DFT results

Within r²SCAN with a full core hole, an O atom (neighbours Ga at 1.94 Å (which has 4 O), Zn at 1.96 Å (4 O), Zn at 1.97 Å (4 O), Zn at 2.01 Å (3 O); 2.57 Å from the defect) at an O vacancy (charge +2; the missing O was bonded to 4 Zn; nearest metals Zn at 2.4 Å, Zn at 2.8 Å, Zn at 3.0 Å, Zn at 3.1 Å and Ga at 3.6 Å) in a-InGaZnO (In:Ga:Zn = 1:3:6) (broadened by 1 eV, energy scale aligned to the experimental peak of ZnO) (remark: such values missed their lab check; a learned potential made the glass; includes a lasting rearrangement of the glass) is found to have an onset of the O K-edge absorption (where the cross-section reaches 0.25 Mb) of 532.54 eV, a centroid of the O K-edge absorption (over 528 to 548 eV) of 538.69 eV, a peak energy of the O K-edge absorption (1st of 4 peaks) of 533.9 eV, a peak energy of the O K-edge absorption (2nd of 4 peaks) of 535.6 eV, a peak energy of the O K-edge absorption (3rd of 4 peaks) of 537.3 eV and a peak energy of the O K-edge absorption (4th of 4 peaks) of 544.0 eV.
Within r²SCAN with a full core hole, an O atom (neighbours Ga at 1.88 Å (which has 4 O), Zn at 2.09 Å (4 O), In at 2.21 Å (5 O), Ga at 2.23 Å (5 O); 2.1 Å from the defect) at an O vacancy (charge +2; the missing O was bonded to 1 In and 2 Ga; nearest metals In at 2.0 Å, Ga at 2.3 Å, Ga at 2.5 Å, Ga at 3.5 Å and Ga at 3.7 Å) in a-InGaZnO (In:Ga:Zn = 2:3:1) (broadened by 1 eV, energy scale aligned to the experimental peak of ZnO) (remark: such values missed their lab check; a learned potential made the glass; includes a lasting rearrangement of the glass) is found to have an onset of the O K-edge absorption (where the cross-section reaches 0.25 Mb) of 532.43 eV, a centroid of the O K-edge absorption (over 528 to 548 eV) of 538.29 eV, a peak energy of the O K-edge absorption (1st of 2 peaks) of 533.9 eV and a peak energy of the O K-edge absorption (2nd of 2 peaks) of 541.7 eV.
The O atom (of those within 4 Å) whose 1s level changes most at an O vacancy (charge 0) in a-InGaZnO (In:Ga:Zn = 2:1:3) was studied in r²SCAN with a full core hole (remark: such values missed their lab check; a learned potential made the glass; some sites may ionize in a larger cell; some sites include a lasting rearrangement of the glass), where its onset of the O K-edge absorption (where the cross-section reaches 0.25 Mb, with 1 eV broadening, calibrated to ZnO's measured peak, mean over 27 sites) equals 531.61 eV, its onset of the O K-edge absorption (where the cross-section reaches 0.25 Mb, with 1 eV broadening, calibrated to ZnO's measured peak, lowest of 27 sites) equals 530.68 eV, its onset of the O K-edge absorption (where the cross-section reaches 0.25 Mb, with 1 eV broadening, calibrated to ZnO's measured peak, highest of 27 sites) equals 532.30 eV, its scatter (1σ) of the onset of the O K-edge absorption (over 27 sites) equals 0.39 eV, its onset of the O K-edge absorption (where the cross-section reaches 0.25 Mb, with 1 eV broadening, calibrated to ZnO's measured peak, mean over the 3 sites where it's bonded to 2 In and 1 Ga) equals 531.77 eV and its onset of the O K-edge absorption (where the cross-section reaches 0.25 Mb, with 1 eV broadening, calibrated to ZnO's measured peak, mean over the 4 sites where it's bonded to 2 In and 2 Zn) equals 531.24 eV.
An O atom (neighbours In at 2.06 Å (which has 5 O), In at 2.11 Å (5 O), In at 2.15 Å (5 O)) in amorphous ternary oxide containing indium and gallium in a mole ratio of 2 to 1 (non-defective cell, melt-quench realization 6, spectrum broadened by 1 eV, photon energies calibrated using the experimental ZnO peak) was studied in LAK with a full core hole on r²SCAN geometries (remark: such values missed their lab check; a learned potential made the glass), where its onset of the O K-edge absorption (where the cross-section reaches 0.25 Mb) equals 531.11 eV, its centroid of the O K-edge absorption (over 528 to 548 eV) equals 538.12 eV, its peak energy of the O K-edge absorption (1st of 2 peaks) equals 532.7 eV and its peak energy of the O K-edge absorption (2nd of 2 peaks) equals 537.8 eV.
Within LAK with a full core hole on r²SCAN geometries, an O atom (neighbours Ga at 1.87 Å (which has 5 O), In at 1.99 Å (5 O), In at 2.17 Å (6 O); 2.56 Å from the defect) at an O vacancy (charge +2; the missing O was bonded to 2 In and 2 Ga; nearest metals In at 2.2 Å, Ga at 2.3 Å, Ga at 2.4 Å, In at 2.7 Å and Ga at 3.3 Å) in InGaZnO4 in the amorphous state (broadened by 1 eV, energy scale aligned to the experimental peak of ZnO) (remark: such values missed their lab check; a learned potential made the glass) is found to have an onset of the O K-edge absorption (where the cross-section reaches 0.25 Mb) of 530.73 eV, a centroid of the O K-edge absorption (over 528 to 548 eV) of 538.53 eV, a peak energy of the O K-edge absorption (1st of 3 peaks) of 534.5 eV, a peak energy of the O K-edge absorption (2nd of 3 peaks) of 537.6 eV and a peak energy of the O K-edge absorption (3rd of 3 peaks) of 540.5 eV.
An O atom (neighbours Zn at 2.02 Å (which has 5 O), Zn at 2.06 Å (4 O), In at 2.38 Å (6 O), In at 2.41 Å (6 O), In at 2.42 Å (6 O)) in amorphous ternary oxide containing indium and zinc in a mole ratio of 1 to 2 (non-defective cell, melt-quench realization 4, spectrum broadened by 1 eV, photon energies calibrated using the experimental ZnO peak) was studied in r²SCAN with half a core hole (remark: such values missed their lab check; a learned potential made the glass), where its onset of the O K-edge absorption (where the cross-section reaches 0.25 Mb) equals 531.49 eV, its centroid of the O K-edge absorption (over 528 to 548 eV) equals 538.01 eV, its peak energy of the O K-edge absorption (1st of 3 peaks) equals 533.8 eV, its peak energy of the O K-edge absorption (2nd of 3 peaks) equals 537.6 eV and its peak energy of the O K-edge absorption (3rd of 3 peaks) equals 543.4 eV.
Within r²SCAN with a full core hole, an O atom (neighbours Ga at 1.85 Å (which has 4 O), Zn at 1.86 Å (4 O), In at 2.06 Å (5 O); 2.32 Å from the defect) at an O vacancy (charge +2; the missing O was bonded to 1 In, 2 Ga and 1 Zn; nearest metals In at 2.3 Å, Zn at 2.4 Å, Ga at 2.6 Å, Ga at 2.7 Å and Ga at 3.1 Å) in amorphous In-Ga-Zn oxide (In:Ga:Zn = 3:2:1) (1 eV broadening, energy scale calibrated to ZnO's measured peak) (remark: such values missed their lab check; a learned potential made the glass) is found to have an onset of the O K-edge absorption (where the cross-section reaches 0.25 Mb) of 532.24 eV, a centroid of the O K-edge absorption (over 528 to 548 eV) of 538.62 eV, a peak energy of the O K-edge absorption (1st of 2 peaks) of 537.1 eV and a peak energy of the O K-edge absorption (2nd of 2 peaks) of 543.7 eV.
An O atom (neighbours Ga at 1.79 Å (which has 4 O), Zn at 1.96 Å (4 O), Zn at 1.99 Å (4 O)) in amorphous Ga-Zn oxide (Ga:Zn = 1:1) (defect-free, quenched sample 4, 1 eV broadening, energy scale calibrated to ZnO's measured peak) was studied in LAK with a full core hole on r²SCAN geometries (remark: such values missed their lab check; a learned potential made the glass), where its onset of the O K-edge absorption (where the cross-section reaches 0.25 Mb) equals 531.89 eV, its centroid of the O K-edge absorption (over 528 to 548 eV) equals 538.49 eV, its peak energy of the O K-edge absorption (1st of 4 peaks) equals 534.7 eV, its peak energy of the O K-edge absorption (2nd of 4 peaks) equals 538.2 eV, its peak energy of the O K-edge absorption (3rd of 4 peaks) equals 543.9 eV and its peak energy of the O K-edge absorption (4th of 4 peaks) equals 546.3 eV.
An O atom (neighbours In at 2.07 Å (which has 5 O), In at 2.09 Å (6 O), In at 2.12 Å (6 O)) in amorphous In-Ga-Zn oxide (In:Ga:Zn = 1:2:1) (defect-free, quenched sample 6, 1 eV broadening, energy scale calibrated to ZnO's measured peak) was studied in r²SCAN with a full core hole (remark: such values missed their lab check; a learned potential made the glass), where its onset of the O K-edge absorption (where the cross-section reaches 0.25 Mb) equals 531.41 eV, its centroid of the O K-edge absorption (over 528 to 548 eV) equals 538.32 eV, its peak energy of the O K-edge absorption (1st of 2 peaks) equals 533.1 eV and its peak energy of the O K-edge absorption (2nd of 2 peaks) equals 538.9 eV.
An O atom (neighbours Zn at 1.92 Å (which has 4 O), Zn at 1.97 Å (4 O), Zn at 2.00 Å (4 O), In at 2.32 Å (6 O)) in a-InGaZnO (In:Ga:Zn = 5:1:3) (non-defective cell, melt-quench realization 5, spectrum broadened by 1 eV, photon energies calibrated using the experimental ZnO peak) was studied in r²SCAN with a full core hole (remark: such values missed their lab check; a learned potential made the glass), where its onset of the O K-edge absorption (where the cross-section reaches 0.25 Mb) equals 532.03 eV, its centroid of the O K-edge absorption (over 528 to 548 eV) equals 538.60 eV, its peak energy of the O K-edge absorption (1st of 2 peaks) equals 534.7 eV and its peak energy of the O K-edge absorption (2nd of 2 peaks) equals 545.0 eV.
An O atom (neighbours Zn at 1.96 Å (which has 4 O), In at 2.11 Å (5 O), In at 2.17 Å (4 O), In at 2.37 Å (6 O); 2.52 Å from the defect) at an O vacancy (charge +2; the missing O was bonded to 4 In; nearest metals In at 2.2 Å, In at 2.3 Å, In at 2.4 Å, In at 2.8 Å and Zn at 3.2 Å) in amorphous ternary oxide containing indium and zinc in a mole ratio of 1 to 1 (broadened by 1 eV, energy scale aligned to the experimental peak of ZnO) was studied in r²SCAN with a full core hole (remark: such values missed their lab check; a learned potential made the glass), where its onset of the O K-edge absorption (where the cross-section reaches 0.25 Mb) equals 531.52 eV, its centroid of the O K-edge absorption (over 528 to 548 eV) equals 537.90 eV, its peak energy of the O K-edge absorption (1st of 3 peaks) equals 534.1 eV, its peak energy of the O K-edge absorption (2nd of 3 peaks) equals 536.3 eV and its peak energy of the O K-edge absorption (3rd of 3 peaks) equals 540.6 eV.
The mean spectrum of 8 random O atoms in amorphous ternary oxide containing indium and gallium in a mole ratio of 1 to 2 (non-defective cell, melt-quench realization 4, spectrum broadened by 1 eV, photon energies calibrated using the experimental ZnO peak) was studied in r²SCAN with a full core hole (remark: such values missed their lab check; a learned potential made the glass), where its onset of the O K-edge absorption (where the cross-section reaches 0.25 Mb) equals 532.28 eV, its centroid of the O K-edge absorption (over 528 to 548 eV) equals 538.62 eV, its peak energy of the O K-edge absorption (1st of 2 peaks) equals 533.9 eV and its peak energy of the O K-edge absorption (2nd of 2 peaks) equals 539.6 eV.